Formula & Space group & System & Functional & Calculated band gap [eV] \\
\hline
SnHf2In4O12 & #1 & - & HSE & 3.7 \\
Ag3ClI2 & #44 & - & TPSS & 1.5 \\
Ga6AuCa & #123 & at 20 GPa & HSE & 0.0 \\
Al2Ca & #166 & - & HSE & 0.0 \\